First-principles data

optPBE-vdW predicts that the (001) facet of In6YZr5 [#71] (20.0 Å film) has a density of states within about 0.2 eV of the Fermi level of 0.863 states/eV per atom.

r²SCAN+SOC gives the (101) facet of Nb2RuTa2 [#139] (9.4 Å film) a density of states within about 0.2 eV of the Fermi level of 0.684 states/eV per atom.

HSE06 gives the (10-10) surface of Pt3Te2 [R32] (7.8 Å film) a density of states within about 0.2 eV of the Fermi level of 0.278 states/eV per atom.

r²SCAN-L gives IrLaOSb [#129] a density of states within about 0.2 eV of the Fermi level of 0.331 states/eV per atom.

GGA-PBEsol gives the (101) facet of AlPd2Y2 [#127] (11.7 Å film) a density of states within about 0.2 eV of the Fermi level of 0.665 states/eV per atom.

GGA-PBEsol gives the (001) facet of Co4Ge6Hf [#121] (8.5 Å film) a density of states within about 0.2 eV of the Fermi level of 0.522 states/eV per atom.

v2-sregTM gives the (100) facet of Al2Rh2Sr [#129] (8.6 Å film) a density of states within about 0.2 eV of the Fermi level of 0.515 states/eV per atom.

r²SCAN gives the (010) facet of AsBa4Se2 [#63] (15.1 Å film) (remark: doubtful) a density of states within about 0.2 eV of the Fermi level of 0.562 states/eV per atom.

r²SCAN predicts that the (001) facet of AgLaZn2 [#62] (5.1 Å film) has a density of states within about 0.2 eV of the Fermi level of 0.847 states/eV per atom.

r²SCAN predicts that Al2In3Ti3 [#189] has a density of states within about 0.2 eV of the Fermi level of 0.809 states/eV per atom.

HSE03 gives the (100) surface of Zr3FeCu [C2/m] (3.9 Å film) a density of states within about 0.2 eV of the Fermi level of 0.867 states/eV per atom.

HSE06 gives the (100) surface of LaZnRhGe2 [I-4m2] (8.3 Å film) a density of states within about 0.2 eV of the Fermi level of 0.419 states/eV per atom.

HISS predicts that a (11-20)-cut slab of Bi2HgSn (about 9 Å thick ({110} on the underlying cubic axes)) (remark: doubtful) has a density of states within about 0.2 eV of the Fermi level of 0.502 states/eV per atom.

r²SCAN gives the (110) facet of Co4GaSc5 [#123] (4.4 Å film) a density of states within about 0.2 eV of the Fermi level of 0.869 states/eV per atom, a spin polarisation near the Fermi level of -33.04 % and a largest spin moment on one atom of 1.466 μB.

r²SCAN+rVV10 gives the (110) facet of CoRuTaZn [#216] (16.9 Å film) a density of states within about 0.2 eV of the Fermi level of 0.415 states/eV per atom.

r²SCAN predicts that the (110) facet of CoCu2Pt [#99] (5.6 Å film) has a density of states within about 0.2 eV of the Fermi level of 0.697 states/eV per atom, a spin polarisation near the Fermi level of -48.31 % and a largest spin moment on one atom of 2.128 μB.

BLYP predicts that a (100) film of CaRuCuSi2 (about 8 Å thick, with La for the outermost Ca) (remark: doubtful) has a density of states within about 0.2 eV of the Fermi level of 0.521 states/eV per atom.

r²SCAN+SOC gives the (11-20) facet of C2Hf3N2Zr [#160] (6.5 Å film) a density of states within about 0.2 eV of the Fermi level of 0.491 states/eV per atom.

r²SCAN+SOC predicts that the (110) facet of ordered Ba0.5Sr0.25Ca0.25 [#216] (13.3 Å film) (remark: doubtful) has a density of states within about 0.2 eV of the Fermi level of 1.435 states/eV per atom.

r²SCAN predicts that Ti4C [R-3m] has a density of states within about 0.2 eV of the Fermi level of 0.998 states/eV per atom.

HSE06 predicts that the (001) facet of BaPt4Si4 [#87] (6.9 Å film) has a density of states within about 0.2 eV of the Fermi level of 0.394 states/eV per atom.

LDA predicts that Ge3Ti2Zn [#38] has a density of states within about 0.2 eV of the Fermi level of 0.512 states/eV per atom.

r²SCAN gives AuMgY2 [#123] a density of states within about 0.2 eV of the Fermi level of 0.748 states/eV per atom and a mean Fermi velocity of 3.861 10⁵ m/s.

r²SCAN gives the (110) facet of MoSbTi2 [#123] (4.8 Å film) a density of states within about 0.2 eV of the Fermi level of 1.093 states/eV per atom.